Simulation summary

1. MgNi2Al in P4/mmm, +2.25% uniaxial strain along [110]: LDA mean atomic volume 12 Å³ per atom
2. Al₃NPAs in P3m1, No. 156, +2% uniaxial strain along [1-100]: PET-OMAD-S (machine-learned potential) (remark: without LO-TO splitting) highest-frequency Γ mode without LO–TO splitting 676 1/cm
3. Ta₃MoGa₂C₂ in P3m1, No. 156: PBEsol+DMFT largest persistent d-electron local moment in the paramagnet 0.088 Bohr magnetons, largest unscreened (instantaneous) d-shell local moment 1.747 Bohr magnetons, quasiparticle mass enhancement factor m*/m_b 1.030
4. Cu₃Ag₃O₂ in P1, No. 1: r²SCAN heat of formation -0.2 eV per atom
5. CsCaBN₂ in I-4m2, No. 119: LDA heat of formation -0.6 eV per atom
6. CrRu2In in R-3m: MACE-MPA-0 (machine-learned potential) (remark: not the ground state) mean atomic volume 15 Å³ per atom
7. Sr₂ZnCd₃Ge₂Si₂ in C2, No. 5: HISS mean atomic volume 22 Å³ per atom
8. CaAl₂S₄ (calcium thioaluminate) in I422, No. 97: HISS C13 19.77 GPa, C33 153.6 GPa, C44 26.65 GPa, polycrystalline Poisson's ratio ν (Hill average) 0.260, polycrystalline P-wave velocity 5.645 km s⁻¹, speed of sound (shear waves, polycrystal) 3.214 km s⁻¹